First-principles data

According to AM05, Ti3W5 (Cmmm, no. 65) has a density of states within about 0.2 eV of the Fermi level of 1.190 states/eV per atom.